Computed values

a-InGaZnO<sub>4</sub>, O atom (bonded to 2 In, 1 Ga and 1 Zn; 3.27 Å from the defect) at an O vacancy holding one H (charge +1; as H on metal; the missing O was bonded to 1 Ga and 3 Zn; nearest metals Zn at 1.8 Å, Zn at 1.9 Å, Zn at 2.6 Å, Ga at 3.0 Å and In at 3.4 Å) / r2SCAN (remark: not checked against measurements; a learned potential made the glass; without the cell's charged background, about 0.2 eV higher per unit of positive charge; with the core hole its sign may differ) / initial-state O 1s core-level shift (CLS) from the mean O binding energy in the defect-free film: 0.08 eV / initial-state ΔBE(O 1s) vs. the same atom without the defect: -0.04 eV